Simulation summary

HISS predicts that a single O vacancy in the near-interface region of an amorphous SiO$_2$/($\bar{2}$01)-oriented β-Ga$_2$O$_3$ structure (site in the amorphous SiO$_2$ film, 5.8 Å off interface 2, CN = 2 (Si)) (remark: one site in one model; shallow levels aren't counted) has a most stable charge state q with Fermi level at the valence-band maximum of β-Ga$_2$O$_3$ of 2 e and an equilibrium charge state for E$_F$ at E$_C$ of β-Ga$_2$O$_3$ of 0.00 e.